Simulation summary

According to r2SCAN+rVV10, the reaction nPrCOOH → C4H7O2* + H* (by O-H scission, opening one of the surface's Si-O bonds; nPrCOOH = butanoic acid) on model SiOCH: methylated a-SiO2, 2.8 Si-CH3 nm⁻², 1.4 OH nm⁻² (in-plane cell area 1.45 nm²) (remark: one patch of a glass that a learned potential made; the slab may have a lower form) has a dTS(H–O) of the bond formed in the reaction of 1.24 Å, a dTS(O–Si) of the bond formed in the reaction of 1.86 Å, an O–H separation at the saddle point for the bond that breaks of 1.17 Å, an O–Si separation at the saddle point for the bond that breaks of 1.86 Å and a lower bound on the imaginary frequency of the transition state of 864 1/cm.